1. exchange reaction AlH(CH$_{3}$)Cl(g) + BH$_{3}$(g) → AlH$_{2}$Cl(g) + BH$_{2}$CH$_{3}$(g): collision-limit rate theory on CCSD(T)//ωB97X-D3(BJ) (remark: not checked against measurements; no saddle was found, and the real rate may be far lower; the pair may be trapped as a complex) log10 of an upper bound on the high-pressure-limit rate coefficient in cm³ molecule⁻¹ s⁻¹ at 100 °C -9.3, log10 of an upper bound on the high-pressure-limit rate coefficient in cm³ molecule⁻¹ s⁻¹ at 200 °C -9.2, log10 of an upper bound on the high-pressure-limit rate coefficient in cm³ molecule⁻¹ s⁻¹ at 300 °C -9.2, log10 of an upper bound on the high-pressure-limit rate coefficient in cm³ molecule⁻¹ s⁻¹ at 400 °C -9.2
2. Si$_{2}$H$_{6}$ on Si-terminated tetragonal WSi$_{2}$(112) in the presence of preadsorbed fluorine (14.5 × 10¹⁴ atoms/cm²), 1.24 nm² surface supercell: RPBE//rev-vdW-DF2 (remark: the same calculation in rev-vdW-DF2 missed its lab check on clean surfaces; the surface itself rearranges; the layer rearranges into a lower form than its reference; the layer has a lower arrangement that the search missed; may include a further rebuilding of the surface) chemisorption or physisorption energy (negative if bound) 0.15 eV, weakening of adsorption relative to the clean surface (positive if weaker) -0.06 eV
3. wurtzite ZnO [P6$_{3}$mc], Na–Ag defect pair (Na$_{Zn}$–Ag$_{Zn}$), charge 0, spin 1, about Cs symmetry, nucleus: Zn with 4 O at 1.95 to 2.02 Å, 3.25 Å from the atom with the most spin, mean of 2 alike: PBEsol on HSE06 geometries C$_{Q}$(⁶⁷Zn) 10.0 MHz, net spin within the atom's Voronoi cell 0.010 electrons
4. tetragonal GeO$_{2}$, Nb-for-Ge substitution: r2SCAN meta-GGA distance between Nb and its nearest neighbor O in the +1 charge state 1.96 angstrom, distance of the Nb atom from the lattice site, charge +1 0.01 angstrom
5. Pt [Fm-3m], I migration by the interstitial mechanism, on the way I takes a site of Pt and pushes that atom out: RPBE + harmonic transition-state theory on rescaled r²SCAN geometries and vibrations (remark: not checked against measurements; run without spin, though r2SCAN would give the crystal moments; the small cell strains the interstitial, raising its energy; the small cell strains the saddle, raising its energy; one saddle of the network is mostly a move of host atoms, with an assumed prefactor; most of the impurity would be trapped at vacancies, so a measured diffusivity would be lower) log10 of the diffusion coefficient in m²/s at 100 °C -13.1, log10 of the diffusion coefficient in m²/s at 400 °C -10.0, log10 of the diffusion coefficient in m²/s at 800 °C -8.6, apparent activation energy of the diffusion coefficient at 400 °C 0.50 eV, log₁₀[D₀/(m² s⁻¹)] at 400 °C -6.2
6. Al$_{3}$Ru$_{2}$ [I4/mmm], Ir in solid solution, rich limits from the elemental reference phases or the onset of spontaneous vacancy formation, neglecting secondary compound phases: optB86b-vdW on r²SCAN geometries (remark: the same calculation in r2SCAN missed its lab check; this route is in doubt) Ru-rich equilibrium activation enthalpy of diffusion via V_Al, with its most stable site as the zero of energy 3.93 eV, equilibrium activation energy Q for diffusion via Al vacancies in the Al-rich limit, measured from its lowest-energy site 7.83 eV
7. LaSi$_{2}$ [I4$_{1}$/amd], vacancy–N defect pair (V$_{La}$–N$_{i}$): PBEsol + defect scattering theory (remark: not checked against measurements) direction-averaged residual resistivity per atomic percent in the dilute limit 26.6 μΩ cm per at.%
8. hydroxylated α-Al$_{2}$O$_{3}$(0001) slab carrying 15.3 bridging OH groups per square nanometre, reaction O-H* + (O)2Si(OEt)2* → (O)3Si(OEt)* + EtOH (later ligand exchange; following O-H* + Si(OEt)4 → O-Si(OEt)3* + EtOH and then O-H* + O-Si(OEt)3* → (O)2Si(OEt)2* + EtOH; the grafted Si is bonded to two O of the surface), 1.37 nm² surface cell: HSE06-D3(BJ)//r²SCAN+rVV10 (remark: r2SCAN+rVV10 missed its lab check on barriers) E$_{a}$ 1.22 eV, reverse barrier height measured from the adsorbed product state 0.70 eV
9. post-reaction adduct of the gas-phase exchange reaction TaI$_{5}$ + Al(N(CH$_{3}$)$_{2}$)3 → Ta(N(CH$_{3}$)$_{2}$)I4 + Al(N(CH$_{3}$)$_{2}$)2I, spin multiplicity 1: ωB97M-V//ωB97X-D3(BJ) (remark: not checked against measurements) ΔH(298 K) relative to separated reactants -142.0 kJ/mol
10. acac adsorbed on Al/Cu-terminated η2-CuAl(001) (axes b < c < a), acac: acetylacetonate: r²SCAN+rVV10//rev-vdW-DF2 (remark: the same calculation in rev-vdW-DF2 missed its lab check) ΔE$_{f}$ (vs. CH$_{4}$(g), H$_{2}$O(g), H$_{2}$(g)) 3.45 eV
11. the gas-phase ion-pair formation e⁻ + SnMe3(OMe) → SnMe2(OMe)⁺ + CH3⁻ + e⁻: CCSD(T)//ωB97X-D3(BJ) (remark: not checked against measurements) thermodynamic threshold energy at 0 K 9.43 eV
12. β-Si3N4(0001) with 6.0 OH and 6.0 NH per nm², after adsorbing 0.7 HF per nm², 1.50 nm² cell: HSE06//r²SCAN+rVV10 (remark: the starting surface has a lower form) change in the vacuum level from the unmodified surface, with potentials aligned deep in the slab -0.66 eV
13. ZnMgO$_{2}$ [Pmc2$_{1}$], W-for-Zn substitution, ordered alloy: HSE06 hybrid DFT E$_{ZPL}$ (hole capture, initial charge +2) 2.02 eV, relaxation energy E$_{rel}$ (hole capture, initial charge +2) 1.13 eV, mean phonon energy of the q → q + 1 hole-capture transition with q = +2 76 meV, lower limit on the Huang–Rhys factor for hole capture by a center of charge +2 14.8, classical barrier ΔE$_{b}$ for non-radiative hole capture in the +2 charge state 0.17 eV, PL peak position for radiative hole capture by the +2 charge state 0.88 eV
14. TiSi [Pnma], Ru diffusing interstitially, b < c < a: RPBE on r²SCAN geometries (remark: not checked against measurements) migration energy along [010] 1.18 eV, migration barrier in all three dimensions 1.50 eV, highest saddle-point energy along the Ru diffusion path relative to bulk Ru 4.37 eV
15. monoclinic Hf$_{0.5}$Zr$_{0.5}$O$_{2}$ of space group P21/c doped with Y at a 12.5% cation-site fraction and F at a 6.25% anion-site fraction, zero stress, one Hf$_{14}$Zr$_{14}$Y$_{4}$O$_{60}$F$_{4}$ special quasirandom structure (SQS): HSE06 on r²SCAN+rVV10 geometries (remark: not checked against measurements) highest occupied state relative to that of the ferroelectric Pca2_1 phase (anion alignment) -0.01 eV, E$_{CBM}$ − E$_{CBM}$(polar Pca21 phase), aligned at the anions -0.17 eV
16. α-cristobalite SiO2(101) with 4.9 single silanols per nm², reaction O-H* + InEt3 → O-InEt2* + C2H6 (first ligand exchange), 1.63 nm² cell: r²SCAN+rVV10 slab HOMO energy vs. vacuum after reaction (any gas-phase product removed) -5.93 eV, slab ε$_{LUMO}$ referenced to the vacuum level (after the step, any evolved gas removed) -1.38 eV, reaction-induced change in the cell's outward surface dipole, with any gaseous byproduct removed, relative to the surface before the step 0.28 e Å